First-principles data

Task: estimate the PET-MAD-S 1.6 (machine-learned potential) result for ordered Cs0.5Rb0.5F in No. 123.
Answer: excess enthalpy over a mechanical mixture of Fm-3m RbF and Fm-3m CsF 19.49 meV/atom

Q: What does AM05 give for ordered Cs0.25Rb0.75F in No. 221 (remark: doubtful: it includes the strain energy of another functional's geometry)?
A: The excess enthalpy over a mechanical mixture of Fm-3m RbF and Fm-3m CsF is 10.46 meV/atom.